r2SCAN+rVV10 run on SrI2Br4 (I41/a) finished: compression modulus = 28 GPa
r2SCAN run on MnPd₄Te (I4/mmm, no. 139) finished: largest atomic magnetic moment = 4.20 μB, μ_0M_s = 0.00 T, abs(P(EF)) = 0.00 %, energy advantage of parallel spin alignment over the best alternative arrangement = -4 meV per magnetic atom
r2SCAN+rVV10 run on CdSe (P42/mnm) finished: E_form = -0.68 eV per atom [measured: CdSe (α, P63mc): formation enthalpy = -147.7 kJ/mol (298.15 K, second-law evaluation, Knudsen effusion vapour pressure)]
r2SCAN+U+rVV10 run on Ta₂VO₇ (Cc, no. 9) finished: mean atomic volume = 11.2 Å³ per atom
r2SCAN run on LiLa₃HfTiO₉ (Pc, no. 7) finished: crystal density = 6.80 g/cm3, energy relative to the most stable decomposition products = 20 meV/atom, atomisation energy per atom = 6.89 eV per atom
r2SCAN run on Ti3CrFe2N (Fd-3m) finished: crystal density = 6.23 g/cm3, energy relative to the most stable decomposition products = 81 meV/atom, atomisation energy per atom = 5.16 eV per atom, total DOS at the Fermi energy = 0.43 per eV per atom
r2SCAN run on SrZnSb3 (P21/m) finished: crystal density = 5.98 g/cm3, energy relative to the most stable decomposition products = 8 meV/atom, atomisation energy per atom = 2.72 eV per atom, total DOS at the Fermi energy = 0.07 per eV per atom
r2SCAN+rVV10 run on ZnSnWSe₅ (P1, no. 1) finished: E_form = -0.56 eV per atom